| Formula | Case | Theory | Remark | Result |
|---|---|---|---|---|
| Si$_{40}$C$_{44}$H$_{60}$ model of a-SiC:H at 42 at% H | reaction Si-CH3 + HBr → Si-Br + CH4 of one molecule with one Si-CH3 bond, representative site with a 1.86 Å Si–C bond, target Si bound to 4 C, leaving C bound to 3 H and 1 Si inclined at 107°, 113° and 114° to the bond, initial state with the molecule adjacent | r²SCAN+rVV10 | the glass is a bond-switching model | Si–C distance for the scissile bond (attacked to departing atom) 1.86 angstrom; interatomic distance from the attacked Si center to the Br of the reacting molecule 4.80 angstrom; distance between the Br of the molecule and the transferred H 1.48 angstrom; C···H distance (leaving atom to transferred atom) 3.42 angstrom |
| porous low-k organosilicate glass (SiCOH) with two methyl groups per three Si atoms (simulated as Si$_{27}$C$_{18}$O$_{45}$H$_{54}$) | reaction Si-CH3 + CH3OH → Si-OCH3 + CH4 of one molecule with one Si-CH3 bond, one reaction site chosen for a low transition state (1.84 Å bond, attacked Si with 3 O and 1 C nearest neighbors, leaving C with 3 H and 1 Si at 110°, 111° and 111° to the bond), evaluated in the pre-reaction complex | r²SCAN+rVV10 | the glass is a bond-switching model | Si–C distance for the scissile bond (attacked to departing atom) 1.84 angstrom; interatomic distance from the attacked Si center to the O of the reacting molecule 5.10 angstrom; distance between the O of the molecule and the transferred H 0.97 angstrom; C···H distance (leaving atom to transferred atom) 4.21 angstrom |